Simulation summary

## C-type Y2O3, Ge(Y)-N(O) associate, charge -2, on the Y site with 6 O at 2.28 Å, atom: Ge with 1 N at 1.86 Å and 2 O at 2.23 to 2.40 Å, part of the defect
r²SCAN ΔSCF results
remark: such values missed their lab check
Ge 2p binding energy minus that of germanium substituting for yttrium in charge state +1: -2.71 eV
initial-state term of ΔE_B(Ge 2p) (reference: Ge on the Y site, defect charge +1): -2.35 eV
final-state contribution to the Ge 2p core-level shift relative to Ge on the Y site in charge state +1: -0.36 eV

## hexagonal GeO2, N(O)-N(O) associate, charge 0, atom: Ge with 3 O at 1.75 to 1.77 Å and 1 N at 1.85 Å, 1.9 Å from the defect
r²SCAN ΔSCF results
remark: such values missed their lab check
Ge 2p binding energy shift with respect to the pristine bulk: -0.01 eV
initial-state component of the germanium 2p XPS chemical shift, referenced to the defect-free host: 0.19 eV
final-state contribution to the Ge 2p core-level shift relative to the perfect crystal: -0.20 eV

## pseudomorphic Si0.5Ge0.5 on Si(001), Ge atom (bonded to 1 Si at 2.40 Å and 2 Ge at 2.44 to 2.58 Å; 2.1 Å from the defect's centre; 6.4 Å into the Si0.5Ge0.5 from the interface) at a Si vacancy (charge 0; 4.9 Å into the Si0.5Ge0.5 from the interface) in a stack
HSE06 ΔSCF results
remark: atoms' shifts narrowly missed their lab check; one small model of the interface
shift in the germanium 2p core-electron binding energy from its mean inside the pristine Si0.5Ge0.5: -0.08 eV

## wurtzite AlN, Ge(Al)-Ge(Al) associate, charge 0, atom: Ge with 3 N at 2.00 to 2.01 Å, part of the defect
PBEsol ΔSCF on r²SCAN geometries results
remark: such values missed their lab check
Ge 2p binding energy minus that of germanium substituting for aluminum in charge state +1: -2.07 eV

## diamond-cubic Ge, N(Ge)-Sb(Ge) associate, at the measured lattice, charge 0, atom: Ge with 1 N at 1.94 Å and 3 Ge at 2.44 to 2.53 Å, 1.9 Å from the defect
HSE06 ΔSCF on r²SCAN geometries results
remark: such values missed their lab check; one k-point can split like atoms by about 0.3 eV
Ge 2p binding energy shift with respect to the pristine bulk: 0.48 eV

## m-ZrO2, Ge(Zr)-N(O) associate, charge +1, on the O site with 3 Zr at 2.05 to 2.16 Å, atom: Ge with 4 O at 1.79 to 1.98 Å and 1 N at 1.88 Å, part of the defect
PBEsol ΔSCF on r²SCAN geometries results
remark: such values missed their lab check
Ge 2p binding energy minus that of germanium substituting for zirconium in charge state 0: -0.02 eV

## SiO2 on relaxed Si0.25Ge0.75(001), Ge atom (bonded to 2 Si at 2.42 to 2.48 Å and 1 Ge at 2.51 Å; 0.0 Å from the defect's centre; 0.9 Å into the Si0.25Ge0.75 from the interface) at a Ge dangling bond (backed by two Si and one Ge) (charge -1; 0.9 Å into the Si0.25Ge0.75 from the interface) in a stack
PBEsol ΔSCF on HSE06 geometries results
remark: atoms' shifts narrowly missed their lab check; one small model of the interface; the alloy is an ordered stand-in
E_B(Ge 2p, with defect) − E_B(Ge 2p, same atom without defect): -1.07 eV
initial-state contribution to the Ge 2p core-level shift relative to the same atom without the defect: -0.96 eV
screening part of the defect-induced Ge 2p core-level shift (same atom, with vs. without the defect): -0.11 eV